Simulation summary

| Crystal | Symmetry | Functional | Bulk modulus K [GPa] | lab value |
|---|---|---|---|---|
| Ba3ZnP2S | P4/mmm, #123 | PET-MAD-S 1.6 (machine-learned potential) | 38 | - |
| NiGe | Pm-3m, #221 | PBEsol | 156 | - |
| Ir2RhNiAl4 | P4mm, #99 | SevenNet-0 (machine-learned potential) | 185 | - |
| Al2PAs | Pmn21 | r²SCAN | 83 | - |
| Ag9Pd5 | P3m1 | PET-OMAD-S (machine-learned potential) | 135 | - |
| B1 HfN | - | r²SCAN | 283 | bulk modulus = 306 GPa (rock salt, from single-crystal elastic constants) |
| NbCr3C4 | Pmmm, #47 | PET-OMat-S (machine-learned potential) | 227 | - |
| Ta2NbMoCo8 | P3m1 | PET-OMat-S (machine-learned potential) | 206 | - |
| Zn2NI | P3m1, #156 | PBE+D3(BJ) | 47 | - |
| SnO | Fm-3m | rVV10 | 95 | SnO (P4/nmm): bulk modulus = 35 GPa |
| CuGaS2 | P63/mmc | SevenNet-l3i5 (machine-learned potential) | 66 | CuGaS2 (chalcopyrite, I-42d): bulk modulus = 96 GPa |
| MnFe2Pd9 | P4/mmm, #123 | MACE-MPA-0 (machine-learned potential) | 160 | - |